LaZnHfAs3 (No. 11) / DFT-HSE06 / volume per atom: 23.0 Å³ per atom